DFT results

hybrid DFT (HSE06) run on indium gallium aluminum antimonide InGaAl3Sb5 (Cm), (010) face, t_film = 4.4 Å finished: calculated band gap = 1.9 eV
DFT (r2SCAN) run on Y-Pd-Ni-In compound YPdNiIn, (110)-oriented film, approx. thickness 9 Å, Pb instead of the outermost In finished: density of states within about 0.2 eV of the Fermi level = 0.652 states/eV per atom
MS-PBEl run on Al3GaAs3Sb (P3m1) finished: mean electron effective mass = 0.10 m_e
PBEsol+D3(BJ) run on LiBeN (P21/c), (001) surface, 11.8 Å film finished: calculated band gap = 1.6 eV
r²SCAN+rVV10 run on HfMn3Pt12 (P4/mmm), neutral Pt vacancy (site 4 of 5), 32-atom cell, from the pure elements (remark: doubtful: it includes the strain energy of another functional's geometry) finished: formation energy = 2.0 eV
MS1 run on strontium zinc antimonide SrZnSb2 (P4/nmm), K_{Sr} center, 1 of 8 replaced finished: density of states within about 0.4 eV of the Fermi level = 0.228 states/eV per atom
r²SCAN+SOC run on La2Pd2In (P4/mbm), (100) surface, 7.8 Å film finished: calculated band gap = 0.0 eV
EAM (force field) run on Mg-Zr compound MgZr3 (R-3m) finished: shear modulus (Hill average) = 28.71 GPa, Young's modulus (Hill average) = 77.53 GPa, elastic constant C11 = 141.6 GPa, elastic constant C12 = 69.85 GPa, elastic constant C13 = 51.31 GPa, elastic constant C33 = 147.5 GPa
DFT-PBEsol run on GeAs2, nanosheet finished: ionization energy = 5.0 eV
DFT (r2SCAN) run on Ba-Rh-Ir-Sn compound BaRhIrSn2 (I-4m2), K_{Ba} center, 1 of 5 replaced finished: substitution energy = 1.4 eV
DFT-PBEsol run on Ta2AlC MAX phase (P63/mmc), neutral B interstitial, 32-atom cell finished: density of states within about 0.4 eV of the Fermi level = 0.359 states/eV per atom
DFT-PBEsol run on CaAl2SiO6 (Cc) finished: calculated widest gap near the Fermi level = 4.731 eV, calculated gap between filled and empty levels = 4.731 eV
hybrid DFT (HSE06) run on barium manganese oxide Ba2MnO3 (C2/c), Rb_{Ba} center (site 2 of 2), 1 of 8 replaced (remark: not the ground state) finished: calculated gap between filled and empty levels = 1.784 eV, net spin moment of the cell = 19 μB, largest spin moment on one atom = 4.121 μB
r²SCAN+rVV10 run on RuNiLaBaO6 (I-4) finished: net magnetic moment = 0.5 μB/atom
BEEF-vdW run on Ca6TaO8 (Fm-3m) (remark: doubtful: it includes the strain energy of another functional's geometry) finished: formation energy = -3.0 eV/atom
DFT (LDA) run on Cr4Cu2CN (Pmm2) finished: largest spin moment on one atom = 0.000 μB